DFT results

At the DFT-PBE level, Sc5AlN6 (C2/m) (remark: doubtful: the gap is so narrow that the bands may be inverted) shows an electron effective mass of 0.22 mₑ.

At the DFT-r2SCAN level, MgCd2ZnTe4 (Cm) shows an electron effective mass of 0.13 mₑ.

At the AM05 level, ordered Ge0.2Si0.8C (I-4) (remark: doubtful) shows an electron effective mass of 0.30 mₑ.

At the DFT-PBE level, Ge2 Sc2 Se5 (P-3m1) shows an electron effective mass of 0.25 mₑ.